- beta-silicon nitride, Zn in an interstitial position, charge +2, no free-carrier scattering, 1e20 defects/cm³, averaged over directions: HSE06 (partly with r2SCAN force constants) + T-matrix and Boltzmann transport (remark: the same calculation in r2SCAN missed its lab check on dopants that give free carriers; the defect's scattering is probably a little low; this method makes the pure crystal's conductivity far too high; rough, as an atom is too loosely held to be harmonic) thermal conductivity (lattice part, 200 K) 189 W/mK, thermal conductivity (lattice part, 400 K) 95.7 W/mK, thermal conductivity (lattice part, 600 K) 63.4 W/mK
- 3C-SiC (F-43m), Fe on Si's site, charge +1, 1 unpaired electron, no free-carrier scattering, 1e20 defects/cm³: HSE06 (partly with r2SCAN force constants) + T-matrix and Boltzmann transport (remark: the same calculation in r2SCAN missed its lab check on dopants that give free carriers; the defect's scattering is probably a little low; leaves out scattering by the defect's spin or reorientation; may not be converged in the phonon mesh; from a small supercell, whose images affect the defect strongly) thermal conductivity (lattice part, 200 K) 413 W/mK, thermal conductivity (lattice part, 400 K) 207 W/mK, thermal conductivity (lattice part, 600 K) 144 W/mK
- alpha-gallium(III) oxide, Si atom occupying a Ga lattice site, charge +1, no free-carrier scattering, 1e20 defects/cm³, averaged over directions: PBEsol (partly with r2SCAN force constants) + T-matrix and Boltzmann transport (remark: the same calculation in r2SCAN missed its lab check on dopants that give free carriers; the defect's scattering is probably a little low) thermal conductivity (lattice part, 200 K) 24.0 W/mK, thermal conductivity (lattice part, 400 K) 10.5 W/mK, thermal conductivity (lattice part, 600 K) 6.89 W/mK
- silicon, substitutional Pt atom, charge +1, 1 unpaired electron, no free-carrier scattering, 1e20 defects/cm³: PBEsol (partly with r2SCAN force constants) + T-matrix and Boltzmann transport (remark: the same calculation in r2SCAN missed its lab check on dopants that give free carriers; leaves out scattering by the defect's spin or reorientation; rough, as its electronic state depends on the k-points) thermal conductivity (lattice part, 200 K) 47.8 W/mK, thermal conductivity (lattice part, 400 K) 31.1 W/mK, thermal conductivity (lattice part, 600 K) 23.4 W/mK